Task: estimate the band-to-band tunnelling in the simulated diode, from HSE06-matched PBE bands result for 1.6 µm of AlGaAs2, doped to 1e15 cm⁻³ (remark: an upper limit).
Answer: log10 of the tunnelling current at breakdown -20 A/cm²

Q: What does Band-to-band tunnelling model with HSE06 gap and PBE momentum matrix elements give for 11 µm of 3C-SiC, doped to 7e15 cm⁻³ (remark: an upper limit)?
A: The log10 of the tunnelling current at breakdown is -20 A/cm².

Task: estimate the VASP (PBE) result for 10 µm of 4H-C, doped to 5e16 cm⁻³ (remark: an upper limit).
Answer: log10 of the tunnelling current at breakdown -20 A/cm²

Task: estimate the Band-to-band tunnelling model with HSE06 gap and PBE momentum matrix elements result for 2e15 cm-3 doped 3C-Al3GaN4 of thickness 10 µm.
Answer: log10 of the tunnelling current at breakdown -19.6 A/cm²

Q: What does VASP (mBJ) give for 2e15 cm-3 doped 3C-BN of thickness 20 µm (remark: an upper limit)?
A: The log10 of the tunnelling current at breakdown is -20 A/cm².

Task: estimate the VASP (mBJ) result for a 9 µm thick 2H-BP layer with a doping concentration of 2 × 10¹⁵ cm⁻³ (remark: an upper limit).
Answer: log10 of the tunnelling current at breakdown -20 A/cm²

Task: estimate the band-to-band tunnelling in the simulated diode, from HSE06-matched PBE bands result for 1 µm of GeSi, doped to 1e15 cm⁻³ (remark: an upper limit).
Answer: log10 of the tunnelling current at breakdown -20 A/cm²

Task: estimate the VASP (mBJ) result for AlAs (0.6 µm, 2e15 cm⁻³ doping) (remark: an upper limit).
Answer: log10 of the tunnelling current at breakdown -20 A/cm²

Q: What does Quantum ESPRESSO (PBE) give for 2e15 cm-3 doped 3C-BN of thickness 9 µm (remark: an upper limit)?
A: The log10 of the tunnelling current at breakdown is -20 A/cm².

Task: estimate the VASP (mBJ) result for AlGaAsP (1.15 µm, 1e15 cm⁻³ doping) (remark: an upper limit).
Answer: log10 of the tunnelling current at breakdown -20 A/cm²

Task: estimate the band-to-band tunnelling in the simulated diode, from HSE06-matched PBE bands result for Al3GaAs4 (0.6 µm, 1e15 cm⁻³ doping) (remark: an upper limit).
Answer: log10 of the tunnelling current at breakdown -20 A/cm²